DFT results

Formula  Space group  Case  Functional  Remark  Result
hexagonal La2O3  P-3m1  Cr on La's site, charge -1, spin 2, about C1 symmetry, nucleus: O with 1 Cr at 2.00 Å and 3 La at 2.34 to 2.49 Å, 2.0 Å from the atom with the most spin, mean of 2 alike  hybrid DFT (HSE06)  -  ¹⁷O A-tensor eigenvalue of smallest magnitude -0.58 MHz; ¹⁷O HFC principal value Aii (second largest in magnitude) 0.82 MHz; ¹⁷O principal hyperfine coupling constant (largest in magnitude) 3.64 MHz; core-polarization contribution to the ¹⁷O isotropic hyperfine coupling constant 0.35 MHz
aqueous cleavage of the Si-C bond of Si(OH)2-CH2 in the ring Si(OH)2CH2(SiH2CH2) (a cluster model of SiC or SiCO) by HF  -  3 further explicit waters, etchant at 1 mol/L, associative path  ωB97M-V/C-PCM//B3LYP-D4  this method missed its lab check  Gibbs energy of activation at 25 °C taken as the largest increase from the reactants or any preceding minimum 108.1 kJ mol⁻¹; common logarithm of the transition-state theory (TST) rate per bond per second in 1 molar etchant at 25 °C -6.1
one Ar atom on free-standing graphene with a Stone-Wales defect  -  at the transition state for passing through  r²SCAN+rVV10  bonds of the sheet break open  distance from the midplane of the sheet 0.16 Å; lateral distance from the defect center 2.13 Å; Bader effective charge of Ar 0.18 e; nearest-neighbour Ar(guest)–C(sheet) separation 1.72 Å; aperture expansion (mean in-plane nearest-neighbor displacement away from the guest) 0.55 Å; displacement of the most displaced sheet atom 1.82 Å
antipolar Pbca phase of ZrO2 with Sr substituted on 6.25% of the cation sites and 3.12% of the O sites vacant for charge compensation  -  clamped to the polar phase's (001) plane at 0% biaxial strain, in its own lowest orientation, one quasi-random Zr30Sr2O62 cell  r²SCAN+rVV10  not checked against measurements  ΔE vs. polar Pca21 film -23.0 meV per formula unit
an extra Rh atom in amorphous Na2Si2O5  -  mean over cells' lowest sites  DFT (r2SCAN)  not checked against measurements; a learned potential made the glass  E(+1/+2) - E_VBM 1.76 eV; E(−1/+1) - E_VBM 2.90 eV
4H-SiC(11-20), clean before adsorbing 1.9 F nm⁻²  -  removal of one surface atom as SiF(g), 1.07 nm² cell  RPBE//r²SCAN+rVV10  not checked against measurements; an upper bound  E_rem, lowest value among the sites found, any ligands sourced from the surface 4.68 eV
the reaction Al(N(CH3)2)(Cp)* → Al(N(CH3)2)* + (Cp)* on Al-terminated D023-ZrAl3(110)  -  -  rev-vdW-DF2  this method puts whole depositions too far uphill  ΔE of reaction with adsorbates at infinite separation 0.43 eV
hydroxylated α-cristobalite SiO2(101) (single silanols, 4.9 OH/nm²)  -  reaction O-SiH2I* + OH → O-SiHI* + H2O (hydrogen abstraction by a radical; following O-H* + SiH2I2 → O-SiH2I* + HI; the grafted Si is bonded to one O of the surface), 1.63 nm² cell  HSE06-D3(BJ)//r²SCAN+rVV10  not checked against measurements; a lower path may exist; depends by tenths of an eV on whether the radical is hydrogen-bonded; depends on whether the radical takes a hydrogen bond; the saddle may be that of another motion  energy barrier relative to the adsorbed reactants 0.17 eV; E(TS) − E(separated reactants) -0.16 eV; reverse barrier height measured from the adsorbed product state 1.72 eV; effective barrier with desorption included (largest climb from any state to a later one along the reaction path) 0.53 eV
short-circuited RuO2(100)/Hf0.5Zr0.5O2(001)/RuO2(100) capacitor with a polar Pca2_1 film and O-terminated electrodes  -  8 cation planes thick, ordered alloy, rutile RuO2 strained to fit the film, abrupt single-domain model, polarization counted from cubic fluorite, with 1/2 O added and 1/2 H added for each outermost cation at its top interface  r²SCAN+rVV10  not checked against measurements; sensitive to spin  up-minus-down polarization difference in n-type SBH, averaged over both electrodes 0.77 eV
Co on the Al site at the Σ11 (113)[1-10] symmetric tilt GB in L1_2 Al3Sc  -  1.81 solute atoms per nm²  DFT (r2SCAN)  the solute's site lies off the boundary plane; the functionals differ on the solute's moment  moment on the Co solute atom 1.59 Bohr magnetons
gas-phase abstraction Ir(acac)3 + CH3 → Ir(CH3C(O)CHC(CH2)O)(acac)2 + CH4  -  acac: acetylacetonate  PW6B95-D3(BJ)//ωB97X-D3(BJ)  the same calculation in ωB97M-V missed its lab check on transition metals' reaction enthalpies  reaction enthalpy ΔHr (298 K) -53.2 kJ mol⁻¹
vacuum-separated Hf0.5Zr0.5O2 (-111) slab containing 6 cation layers and constructed from the monoclinic structure (space group P21/c)  -  Hf and Zr in alternate planes, with 2 H2O taken up on each face, doped with 1 Sr for Hf and 1 O vacancy per 44 Å² cell, dopants in the second cation layer at the face with the higher vacuum level before doping  r²SCAN+rVV10  not checked against measurements; sensitive to the arrangement of H  mean change on doping in the bond vectors of cation layer 1, counted from the face with the higher vacuum level before doping 0.22 Å; mean change on doping in the bond vectors of cation layer 2, counted from the face with the higher vacuum level before doping 0.53 Å; mean change on doping in the bond vectors of cation layer 3, counted from the face with the higher vacuum level before doping 0.10 Å; mean change on doping in the bond vectors of cation layer 4, counted from the face with the higher vacuum level before doping 0.03 Å; mean change on doping in the bond vectors of cation layer 5, counted from the face with the higher vacuum level before doping 0.01 Å; mean change on doping in the bond vectors of cation layer 6, counted from the face with the higher vacuum level before doping 0.01 Å